formula	case	theory	remark	distance from W to its nearest atom [Å]
interstitial W in amorphous Al₃O₃N	charge state +3, averaged over the lowest-energy site in each cell	r2SCAN meta-GGA	this method missed its lab check; a learned potential made the glass	1.90
an extra W atom in amorphous GeS2	charge +2, mean over cells' lowest sites	r2SCAN meta-GGA	this method missed its lab check; a learned potential made the glass; the guest binds to a flaw of the glass in some cells	2.15